{"formula": "ZnBeGe2N4 (100) surface", "sg": "I-42m, No. 121", "xc": "DFT (r2SCAN)", "surface formation energy [J/m²]": 2.43}
{"formula": "Hf3Si2", "sg": "P4/mbm", "xc": "DFT (r2SCAN)", "mean atomic volume [Å³/atom]": 17.9}
{"formula": "La4BiTe3", "sg": "I4/mmm, No. 139", "xc": "a learned potential, quasi-harmonic to first order, on a structure that the potential relaxed and DFT didn't", "αL (directional avg., 300 K, ML potential) [ppm/°C]": 11.1, "average linear CTE (300–1000 K, MLIP) [ppm/°C]": 11.3, "average Grüneisen parameter at 300 K from a machine-learning potential": 1.68, "constant-volume temperature derivative of pressure at 300 K from a machine-learned force field [MPa/K]": 2.03, "linear thermal expansion coefficient along the a axis at 300 K from a machine-learning potential [ppm/°C]": 11.3, "αb (300 K, MLIP) [ppm/°C]": 11.3}
{"formula": "Fe6Ga", "sg": "C2/m", "case": "(11-1) surface", "xc": "DFT (r2SCAN)", "E_vac − EF [eV]": 4.05}
{"formula": "zeta-dimanganese nitride", "xc": "DFT (r2SCAN)", "remark": "not an altermagnet", "current spin polarization P (maximized over direction) [%]": 0.00, "maximum altermagnetic spin splitting [eV]": 0.00, "average altermagnetic spin splitting [eV]": 0.000}
{"formula": "Fe2Be (112) surface", "sg": "I4/mcm, No. 140", "xc": "DFT (r2SCAN)", "surface formation energy [J/m²]": 2.66}
{"formula": "ZrSe3", "sg": "P21/m", "case": "carriers: electrons", "xc": "HSE06 with spin-orbit coupling where it matters, over all directions", "electron band mass [m0]": 0.33}
{"formula": "La2SnO2", "sg": "I4/mmm, No. 139", "xc": "DFT (r2SCAN)", "ΔHf [eV/atom]": -2.74}